Computed values

Li2NbF6 (P-31m) by HSE06 -> computed bandgap 2.12 eV